Computed values

## amorphous Cu60Zr40, without spin
DFT (r2SCAN) results
remark: not checked against measurements; a learned potential made the glass; rough, from one cell
bulk modulus: 130 GPa

## amorphous Hf41Si11N48, non-spin-polarized DFT
DFT (r2SCAN) results
remark: not checked against measurements; a learned potential made the glass; rough, from one cell
bulk modulus: 170 GPa